- HfO2(001) (monoclinic, clean surface), Si atom (bonded to 4 F, and to O of the surface) of intact adsorbed SiF4, coverage = 0.95/nm2: HSE06 ΔSCF on r2SCAN+rVV10 geometries (remark: not checked against measurements; the surface is metastable, as it has a lower form; at best metastable, as a reacted form is lower; a bond of the surface opens) core-level Si 2p3/2 binding-energy shift (relative to Si bonded to 4 F in gaseous SiF4) -1.74 eV
- uncovered (100) face of Si0.5Ge0.5, reconstructed into asymmetric dimers with primitive (2×2) periodicity, Si atom (in SiH3; bonded to 3 H, and to Ge of the surface) of reacted Si2H6 (split into SiH3 (on Si) and SiH3 (on Ge)), coverage = 0.82/nm2: PBEsol ΔSCF on r2SCAN+rVV10 geometries (remark: not checked against measurements; one random arrangement of the alloy; other products may be lower) core-level Si 2p3/2 binding-energy shift (relative to Si bonded to 3 H and Si in gaseous Si2H6) -1.58 eV
- α-quartz SiO2(0001) surface at a geminal hydroxyl coverage of 9.7 nm⁻², Si atom (in Cl5Si2; bonded to 2 Cl and Si, and to O of the surface) of the adsorbed product of the step O-H* + Si2Cl6 → O-Si(SiCl3)Cl2* + HCl (SiCl3 = trichlorosilyl), coverage = 0.70/nm2: r2SCAN ΔSCF on r2SCAN+rVV10 geometries (remark: not checked against measurements; the product may have lower forms) core-level Si 2p3/2 binding-energy shift (relative to Si bonded to 3 Cl and Si in gaseous Si2Cl6) -0.61 eV, initial-state part of the Si 2p3/2 shift (relative to Si bonded to 3 Cl and Si in gaseous Si2Cl6) -0.09 eV, final-state (screening) part of the Si 2p3/2 shift (relative to Si bonded to 3 Cl and Si in gaseous Si2Cl6) -0.52 eV